Computed values

Calculations on the TS of the Zn(C2H4)(C2H5) + H2 abstraction channel in the gas-phase reaction of H atoms with Zn(C2H5)2 (doublet reaction channel) with ωB97X-D3(BJ) yield a r_C–H (breaking bond) of 1.31 Å, a MBO of the breaking C–H bond of 0.55, a H···H distance (forming bond) of 0.99 Å and a Mayer bond order of the forming H-H bond of 0.43.

With LAK ΔSCF on r²SCAN geometries, we obtain for the O atom (of those within 4 Å) whose 1s level changes most at an O vacancy holding one H (charge +1) in amorphous InGaZnO4 (remark: not checked against measurements; a learned potential made the glass; without the cell's charged background, about 0.2 eV higher per unit of positive charge; some sites aren't minima in HSE06; some sites include a lasting rearrangement of the glass) a mean O 1s binding-energy shift of the 3 sites coordinated by 1 In and 3 Zn, referenced to the mean for O in the defect-free film of 0.10 eV.

Calculations on the gas-phase dissociative ionization e⁻ + FeF2 → FeF⁺ + F + 2 e⁻ with r²SCAN-D4//ωB97X-D3(BJ) (remark: not checked against measurements) yield a thermochemical reaction threshold ΔE(0 K) of 14.05 eV.

Calculations on H⁻ production by DEA to gas-phase InHI with InI as the neutral fragment with ωB97M-V//ωB97X-D3(BJ) (remark: not checked against measurements) yield a thermochemical reaction threshold ΔE(0 K) of 0.15 eV.

With ωB97M-V//ωB97X-D3(BJ), we obtain for the gas-phase dissociation ScHEt2⁺ → ScHEt + C2H5⁺ (remark: not checked against measurements) a D(0 K) of 3.27 eV.

Calculations on the aqueous species TiO2Cl(OH)²⁻ (tetrahedral, S = 0) with B3LYP-D4/C-PCM with no outer waters yield a bond distance between Ti and Cl of 2.389 Å, a Ti–oxo bond length of 1.728 Å and a Ti–O_OH distance of 1.921 Å.

Calculations on a V_O filled by one H in amorphous In-Zn-O, In:Zn = 1:2 with HSE06 (remark: a learned potential made the glass; not checked against measurements; the RPA puts such levels lower in energy; some of its traps are shallow in r2SCAN, and may ionise in a larger cell) yield a site-to-site variation (standard deviation) of the +1/-1 defect level of 0.26 eV and a spread (1σ) of the +1/-1 defect transition level over sites, once any downhill hop has occurred in each charge state of 0.24 eV.

Calculations on the gas-phase dissociative ionization e⁻ + TeHPh → TePh + H⁺ + 2 e⁻ with r²SCAN-D4//ωB97X-D3(BJ) (remark: not checked against measurements) yield a thermochemical reaction threshold ΔE(0 K) of 16.16 eV.

Calculations on wurtzite GaN with In on 8.33% of the cation sites ((0001) film at +1% biaxial strain, one quasi-random Ga44In4N48 cell) with r²SCAN+rVV10 (remark: this method missed its lab check) yield a high-frequency dielectric constant perpendicular to the c axis of 5.64 and an out-of-plane optical dielectric constant (parallel to c) of 5.73.

With HSE06, we obtain for a C atom (bonded to 3 Si at 1.99 to 2.00 Å; 0.0 Å from the defect's centre; 0.4 Å into the amorphous SiO2 from the interface at the Si face (0001) of 4H-SiC) at a C dangling bond (backed by three Si, a C adatom over a second-layer C) (charge 0; spin moment 1 μB; 0.4 Å into the amorphous SiO2 from the interface at the Si face (0001) of 4H-SiC) in a stack of SiO2/4H-SiC stack with (0001) and (000-1) interfaces (model 2) (remark: one small model of the interface) an IAO atomic charge of carbon in the electronic ground state of -0.68 e.

Calculations on an O vacancy (charge 0; 1.1 Å into the amorphous Al2O3 from the interface at the N face (000-1) of Al0.25Ga0.75N; nearest its centre are N at 0.2 Å, Al at 1.7 Å and Al at 1.7 Å) in a stack of Al2O3 on Al0.25Ga0.75N(0001) with PBEsol on HSE06 geometries (remark: atoms' shifts narrowly missed their lab check; one small model of the interface; the glass has partly ordered; atoms move off their sites) yield an initial-state O 1s BE shift due to the defect for the atom with the higher of 2 distinct values 2.9 Å from its center of 0.38 eV, an initial-state O 1s core-level shift (CLS) in binding energy due to the defect for a single atom at 3.1 Å from its centre (lower in value of 2 inequivalent sites there) of -0.20 eV, an initial-state O 1s BE shift due to the defect for the atom with the higher of 2 distinct values 3.1 Å from its center of 0.12 eV, a defect-induced O 1s BE shift in the initial-state approximation (one atom, 3.2 Å from the defect center) of 0.23 eV, a defect-induced Ga 2p BE shift in the initial-state approximation (one atom, 3.2 Å from the defect center) of 0.43 eV and an initial-state O 1s core-level shift (CLS) in binding energy due to the defect for a single atom at 3.3 Å from its centre (lower in value of 2 inequivalent sites there) of -0.13 eV.

Calculations on gaseous PBr2⁺ (cation of: phosphorus dibromide) with ωB97M-V//ωB97X-D3(BJ) yield a ground-state 2S + 1 value of 1.

With DD-r²SCAN, we obtain for a silver dopant on a zinc site in ZnO (zinc oxide) (net spin moment: 1 μB for charge 0, 0 μB for charge -1) (remark: such values missed their lab check) a vertical optical emission energy, conduction band to defect, charge 0 before capture of 1.01 eV, a vertical photoionization energy for electron emission from charge state -1 of 2.58 eV, a vertical photoluminescence energy for hole capture at charge -1 of 0.77 eV and a vertical excitation energy from the VBM to the defect level, initial charge state 0 of 2.34 eV.

With DD-r²SCAN, we obtain for an arsenic dopant on an oxygen site in corundum (alumina) (ground-state configuration in each charge state) (remark: not checked against measurements) a relaxation volume in charge state -1 with the Fermi level at the valence band maximum of 22.2 Å3, a relaxation volume of the defect with charge -1, electron chemical potential at the CBM of 14.2 Å3, a change in formation energy per unit tensile biaxial strain in the (001) plane for charge state -1 with the Fermi level at the valence band maximum of -712 meV/%, a dE_f/dε for uniaxial stress ∥ [100] (ε > 0 in tension, q = -1, E_F = E_VBM, min. over orientations) of -257 meV/% and an upper limit over orientations of the formation energy vs. tensile strain slope, uniaxial stress along [100], charge -1, Fermi energy at the valence band edge of -240 meV/%.

With RPBE on r²SCAN geometries, we obtain for dissolved Co in TiC in Fm-3m (rich limits set by the pure elements or spontaneous vacancies, ignoring other compounds) (remark: not checked against measurements) an activation energy for interstitial diffusion at equilibrium under Ti-rich conditions, referenced to the most stable site of 3.50 eV and an activation energy for interstitial diffusion at equilibrium under C-rich conditions, referenced to the most stable site of 4.00 eV.

Calculations on the hydrogen–vacancy complex (H_i–V_Si) in 4H-silicon carbide (4H polytype, charge -2, spin 1/2, on the quasi-cubic site of Si, about C1 symmetry, nucleus: Si with 4 C at 1.83 to 1.90 Å, 1.83 Å from the atom with the most spin, the higher in isotropic coupling's size of 2 such) with DD-PBE0 on HSE06 geometries (remark: the isotropic part lacks core polarization) yield a Si-29 contact hyperfine constant of 29.4 MHz and a ²⁹Si anisotropic hyperfine parameter b (with A∥ = a + 2b) of 0.48 MHz.

Calculations on the reaction OH(surface) + 1/2 Cl2(g) → Cl(surface) + 1/2 O2(g) + 1/2 H2(g) on one-OH-one-H-per-dimer Si(100)-(2×1) with all OH on the same side of the row, after 0.8 nm⁻² of the OH is displaced by Cl (periodic surface cell, 1.18 nm² in area) with HSE06//r²SCAN+rVV10 (remark: r2SCAN+rVV10 missed its lab check on metals) yield a mean energy of reaction for building up this coverage from zero of 1.45 eV.

Calculations on Mo(CO)6 adsorbed on Mo(111) with detailed balance with unit sticking on RPBE//rev-vdW-DF2 (remark: the same calculation in rev-vdW-DF2 missed its lab check on binding energies) yield a log10 of the rate constant for desorption in s⁻¹ at 200 °C of 0.3, a log10 of the rate constant for desorption in s⁻¹ at 300 °C of 3.7 and a log10 of the rate constant for desorption in s⁻¹ at 400 °C of 6.1.

With HSE06, we obtain for a magnesium dopant on a hafnium site in HfZrO4 (HZO) in Pc (net spin moment: 1 μB for charge -1, 0 μB for charge -2) (remark: one charge is never the lowest (negative U); such barriers missed their lab check, and real ones can be far lower) an E_b,n (classical, CC diagram, q = -1 before capture) of 1.92 eV.

Calculations on ZrO2 with the monoclinic P21/c structure, Bi acceptors on 6.25% of the cation sublattice, O-site vacancies (1.56%) providing charge compensation (zero stress, one Zr30Bi2O63 special quasirandom structure (SQS)) with r²SCAN+rVV10 yield a ⟨ε^S⟩, static relative permittivity of 20.8, a smallest principal static relative permittivity, strain-clamped of 17.2, a second-largest principal static permittivity at constant strain of 22.0 and a largest principal static ε_r at constant strain of 23.2.

Calculations on an isolated slab with 8 metal-atom layers built from bulk non-polar Pbcn ZrO2 in the (101) orientation (clean slab, indexed to a 5.0 × 5.6 × 5.2 Å bulk cell) with HSE06 on r²SCAN+rVV10 geometries (remark: not checked against measurements) yield a parent-crystal ΔE vs. bulk monoclinic (P21/c) of 112.1 meV per cation.

With transition-state theory on optB88-vdW//r²SCAN+rVV10, we obtain for the reaction O-H* + Hf(NMe2)4 → O-Hf(NMe2)3* + HNMe2 (Hf(NMe2)4 = tetrakis(dimethylamido)hafnium) at a full inhibitor layer of iodoethane (bound by EtI → C2H5* + I*; 1.7 per nm²) on amorphous HfO2 surface with an OH density of 6.7 nm⁻² (cell footprint 1.19 nm², gas pressure set to 10 Pa) (remark: not checked against measurements; one patch of a glass that a learned potential made; other bonds change too; with estimated vibrations) a log10 of the back-reaction rate constant in s⁻¹ at 250 °C of 9.2, a k_B T² d ln k_des/dT for the gaseous product at 250 °C of 0.89 eV, a base-10 logarithm of the product desorption rate constant in s⁻¹ at 250 °C of 10.6 and a decadic logarithm of the reaction probability per incident molecule at 250 °C of 0.0.

Calculations on the gas-phase dissociative electron attachment e⁻ + AlMe(NMe2)2 → Al(NMe2)2⁻ + CH3 with ωB97M-V//ωB97X-D3(BJ) (remark: not checked against measurements) yield a thermochemical reaction threshold ΔE(0 K) of 2.46 eV.

Calculations on O vacancy in amorphous In–Zn–O with a cation ratio In:Zn of 1:5 (150-atom cell, configuration 6, Fermi energy at the conduction band edge, ½O2 reference) with HISS (remark: a learned potential made the glass; not checked against measurements) yield a sum of the lowest formation energy and the long-range migration barrier, charge +2 of 4.22 eV.